First-principles data

the (110) RuRhAl2 surface in Fm-3m, #225 (film 4.2 angstroms in thickness) was studied in PBEsol, where its surface energy σ equals 2.60 J m⁻². A Br_B center in copper(I) tetracyanoborate in P-43m, #215 (1 in every 4 substituted) was studied in r²SCAN, where its net magnetic moment of the simulation cell (spin only) equals 2 μ_B and its largest local magnetic moment (spin contribution) equals 1.024 μ_B.